First-principles data

compound & symmetry & method & r2SCAN resistivity of a square wire of width 8 nm at 300 K [micro-ohm cm] \\
\hline
PtBe4Al & F-43m & r2SCAN & 35.7 \\
ordered Ta₀.₅Nb₀.₅ & #221 & r2SCAN & 21.8 \\
DyCuZnAl2 & I4mm & r2SCAN & 24.0 \\
Ti₂NbGaH (titanium niobium gallium hydride) & #123 & r2SCAN & 95.3 \\
Ir-Sn-Bi compound Ir₆Sn₅Bi & #189 & r2SCAN & 25.9 \\
Ca-Cu-Au compound CaCu₄Au & #187 & r2SCAN & 12.7 \\
Ni-In-Ga compound Ni₃In₂Ga & #191 & r2SCAN & 7.9 \\
Pd-Ga compound PdGa₂ & #225 & r2SCAN & 21.8 \\
V2B3 & Cmcm & r2SCAN & 20.4 \\
Nb₅C₄N & #12 & r2SCAN & 45.5 \\
MgTi₄GeN₄ & #194 & r2SCAN & 219.3 \\
Pr-Au-Al compound PrAu₂Al₃ & #191 & r2SCAN & 29.7 \\